Calculated properties

C10HfSi8Ti [#8] was studied in MACE-MPA-0 (machine-learned potential), where its bulk modulus equals 189 GPa.

Within MACE-MPA-0 (machine-learned potential), C3GePb2Si2 [#42] is found to have a bulk modulus of 110 GPa.

Within SevenNet-0+D3(BJ) (machine-learned potential), ordered Sc0.8Al0.2N [#12] is found to have a bulk modulus of 230 GPa.

Within SevenNet-0+D3(BJ) (machine-learned potential), CdMgO6Zn4 [#5] is found to have a bulk modulus of 126 GPa.

Within SevenNet-0 (machine-learned potential), GeMg2O6Ti [#146] is found to have a bulk modulus of 161 GPa.

Within PET-MAD-S 1.6 (machine-learned potential), Ga2Al2Sb3As [R3m] is found to have a bulk modulus of 55 GPa.

Within MACE-MPA-0 (machine-learned potential), Cd2Pb2SSe3 [#6] is found to have a bulk modulus of 45 GPa.

Within MACE-MPA-0 (machine-learned potential), Cd2Hg3SeTe4 [#44] is found to have a bulk modulus of 35 GPa.

BiO6SbSr [#149] was studied in r2SCAN+rVV10, where its bulk modulus equals 95 GPa.

Within PET-OMat-S (machine-learned potential), ordered AlSb0.5As0.5 [#115] is found to have a bulk modulus of 57 GPa.

CoFeNiPd [#47] was studied in PET-OMat-S (machine-learned potential), where its bulk modulus equals 179 GPa.

C4HfY [#47] was studied in PET-OMat-S (machine-learned potential), where its bulk modulus equals 173 GPa.